{"compound": "4H-silicon carbide", "space_group": "#186", "system": "Re_{Si}, in its lowest form at each charge", "method": "DD-r2SCAN", "remark": "not checked against measurements", "lowest principal elastic dipole moment at charge -1 and EF = Ev (positive sign: defect expands the lattice) [eV]": 10.0, "intermediate principal double-force moment of the defect (elastic dipole, positive = expansive), charge -1, Fermi level at the top of the valence band [eV]": 10.0, "maximum principal elastic dipole, charge -1, EF − E_VBM = 0 (positive for expansion) [eV]": 13.3}